Calculated properties

Within SCAN+rVV10, Ni-site Bi in NiAl₂O₄ (nickel aluminum oxide) [I4₁/amd] (1 in 4) is found to have an electronic DOS in a window of about ±0.4 eV centered on the Fermi energy of 0.176 states/eV per atom, a degree of spin polarisation around EF of -100 %, a total spin magnetic moment of the cell of 4.999 μB and a largest local magnetic moment (spin contribution) of 1.549 μB. Within HSE06, C-site Ga in B₆C [R3̄m] (12.5% Ga) is found to have an electronic DOS in a window of about ±0.4 eV centered on the Fermi energy of 0.045 states/eV per atom.